First-principles data

[HISS] O interstitial in 2:1:1 (In:Ga:Zn) amorphous In-Ga-Zn oxide, E_F at the CBM, referenced to ½O₂ (remark: a learned potential made the glass; not checked against measurements, and a related check on crystals missed): σ(E_f) over sites, q = -2 = 0.33 eV
[HSE] amorphous indium niobium oxide (In:Nb = 5:1 in atomic ratio) with interstitial hydrogen, E_F at the CBM, referenced to ½H₂ (remark: a learned potential made the glass; not checked against measurements; single trapped electrons weren't searched, and may be lower in hybrids; some of its traps are shallow in r2SCAN, and may ionise in a larger cell): σ(E_f) over sites, q = -1 = 0.38 eV
[r²SCAN] O-vacancy defect in amorphous SnO₂, E_F at the CBM, referenced to ½O₂ (remark: a learned potential made the glass; not checked against measurements): σ(E_f) over sites, q = +2 = 0.57 eV
[DD-PBE0] interstitial H in amorphous In-Hf-Zn oxide (In:Hf:Zn = 3:1:2), Fermi level at the conduction band minimum, against ½H2 (remark: a learned potential made the glass; not checked against measurements; some of its traps are shallow in r2SCAN, and may ionise in a larger cell): σ(E_f) over sites, q = -1 = 0.37 eV
[HSE06 (relaxed in HSE06)] interstitial F in amorphous In-Zn oxide (In:Zn = 1:1), Fermi level at the conduction band minimum, against ½F2 (remark: a learned potential made the glass; not checked against measurements): σ(E_f) over sites, q = -1 = 0.33 eV
[r²SCAN] H_i in a melt-quenched a-InGaZnO₄ model, dT/dt = -3 K/ps during the quench, E_F at the CBM, referenced to ½H₂ (remark: a learned potential made the glass; not checked against measurements): σ(E_f) over sites, q = +1 = 0.18 eV
[r²SCAN] N on O's site in amorphous In-Ga oxide (In:Ga = 1:5), Fermi level at the conduction band minimum, against ½N2 and ½O2 (remark: a learned potential made the glass; not checked against measurements, and a related check on crystals missed): σ(E_f) over sites, q = +1 = 0.54 eV, σ(E_f) over sites, q = -1 = 0.39 eV
[HSE] interstitial H in amorphous In-Ti oxide (In:Ti = 5:1), Fermi level at the conduction band minimum, against ½H2 (remark: a learned potential made the glass; not checked against measurements; single trapped electrons weren't searched, and may be lower in hybrids; some of its traps are shallow in r2SCAN, and may ionise in a larger cell): σ(E_f) over sites, q = -1 = 0.39 eV
[DD-PBE0] amorphous indium tantalum oxide (In:Ta = 5:1 in atomic ratio) with interstitial hydrogen, E_F at the CBM, referenced to ½H₂ (remark: a learned potential made the glass; not checked against measurements; single trapped electrons weren't searched, and may be lower in hybrids; some of its traps are shallow in r2SCAN, and may ionise in a larger cell): σ(E_f) over sites, q = -1 = 0.51 eV
[DD-PBE0] H interstitial in 3:1:2 (In:Sn:Zn) amorphous In-Sn-Zn oxide, E_F at the CBM, referenced to ½H₂ (remark: a learned potential made the glass; not checked against measurements): σ(E_f) over sites, q = +1 = 0.17 eV, standard deviation of E_form across sites for q = -1 (only the hydride included at q = -1) = 0.24 eV
[DD-PBE0] missing oxygen atom in amorphous In-Sn-Zn oxide with In, Sn and Zn in the atomic ratio 4:1:1, E_F at the CBM, referenced to ½O₂ (remark: a learned potential made the glass; not checked against measurements): σ(E_f) over sites, q = +2 = 0.63 eV
[HSE06 (relaxed in HSE06)] O vacancy in amorphous In2O3 (in cells of 150 atoms), E_F at the CBM, referenced to ½O₂ (remark: a learned potential made the glass; not checked against measurements): σ(E_f) over sites, q = +2 = 0.43 eV
[r²SCAN] F on O's site in amorphous In-Ga-Zn oxide (In:Ga:Zn = 2:3:1), Fermi level at the conduction band minimum, against ½F2 and ½O2 (remark: a learned potential made the glass; not checked against measurements): σ(E_f) over sites, q = +1 = 0.40 eV
[HSE] single H substituting for one O in amorphous Sn–Zn oxide of composition Sn:Zn = 2:1, E_F = CBM, chemical-potential references ½O₂, ½H₂ (remark: a learned potential made the glass; not checked against measurements): σ(E_f) over sites, q = +1 = 0.38 eV